The (100) surface of Ni2GeSi [P21] (4.7 Å film) was studied in GGA-PBE, where its average nearest-neighbor distance equals 2.356 Å, its distance between the top and bottom atomic planes of the slab equals 3.273 Å and its smallest interatomic separation equals 2.289 Å. Experimentally, bulk In0.5Ga0.5P (CuPt-ordered, R3m) has a band gap of 1.85 eV (298 K, ordered alloy, smallest gap observed). The (11-20) facet of CuPt-type In0.5Ga0.5P (slab thickness = 4.1 Å) was studied in PBE0@PBE, where its calculated smallest direct gap equals 3.445 eV. The (010) facet of fergusonite LaNbO4 [C2/c] (slab thickness = 5.7 Å) was studied in HSE06@PBE, where its valence band maximum below the vacuum level equals 8.01 eV. Co3Ni2Si10 [C2/m] was studied in LDA, where its smallest interatomic separation equals 2.262 Å. SnGe2SSe2 [P3m1] was studied in HSE03 (remark: doubtful: the gap is so narrow that the bands may be crossed or inverted), where its calculated smallest direct gap equals 0.042 eV. Within HSE06@PBE, the (100) facet of GaAl2SbAs2 [I-4m2] (slab thickness = 8.4 Å) is found to have a calculated bandgap energy of 1.44 eV. Within GGA-PBEsol, Mo replacing In (Mo_In) (site 1 of 3) in BiIn3O6 [R3] (1 out of 9) (remark: doubtful: the moment doesn't fit the electron count, so bands are partly filled on this k-mesh) is found to have a total magnetization of the cell of 2.841 μB and a highest spin magnetic moment among all atomic sites of 2.094 μB. Measurements on the (10-10) surface of ZnO (P63mc) find an electron affinity of 4.6 eV (single crystal, (10-10) face, sputtered and annealed, extrapolated to time zero after annealing, ARUPS). Within PBE+D3, the (10-10) facet of wurtzite ZnO (slab thickness = 11.4 Å) is found to have an EA of 4.91 eV.